Within WC, BaMg2AuSi (I4mm) is found to have a computed energy gap of 0.0 eV.
Within GGA-PBEsol, monoclinic BaHBr$_2$ (P2/m) is found to have a computed energy gap of 4.6 eV.